Simulation summary

thermal NiSi ALD with the precursor [Ni(tmeda)Cl2] pulsed before the co-reactant SiH3CH3 on the mixed Ni–Si termination of NiSi(111) (doses: 10 Pa for 2 s then 100 Pa for 10 s, with 5 s purges, tmeda: tetramethylethylenediamine) was studied in a mean-field microkinetic model on RPBE//rev-vdW-DF2 (worse than guessing on published processes) (remark: this model missed its lab check; growth from the precursor alone may be false; the model has no sink for the precursor's carbon, so any that stays limits growth; some by-products' volatility is assumed; the precursor may be bound too weakly, as this method favours another spin; no growth of NiSi, with solid C favoured; that may be false, as this functional puts deposition too far uphill; not yet steady), where its net areal density of Ni atoms added per cycle at 200 °C equals 0.00 atoms/nm² and its net areal density of Si atoms added per cycle at 200 °C equals 0.00 atoms/nm².

ABC-type thermal ALD of Ni2Si (A = Ni(CO)4, B = Si2Cl6, C = H2) on the Ni-terminated δ-Ni2Si(100) surface in the b < a < c cell setting (doses: 10 Pa for 2 s then 100 Pa for 10 s then 100 Pa for 10 s, with 5 s purges) was studied in a mean-field microkinetic model on r2SCAN+rVV10//rev-vdW-DF2 (worse than guessing on published processes) (remark: this model missed its lab check; growth from the precursor alone may be false; the model has no sink for the precursor's carbon, so any that stays limits growth; unlimited, CVD-like growth from an endless supply of gas, off the film's composition, with solid C favoured), where its net areal density of Ni atoms added per cycle at 100 °C equals 680 atoms/nm², its net areal density of Si atoms added per cycle at 100 °C equals 0.027 atoms/nm², its net areal density of Ni atoms added per cycle at 200 °C equals 23000 atoms/nm², its net areal density of Si atoms added per cycle at 200 °C equals 0.64 atoms/nm², its net areal density of Ni atoms added per cycle at 300 °C equals 160000 atoms/nm² and its net areal density of Si atoms added per cycle at 300 °C equals 1.5 atoms/nm².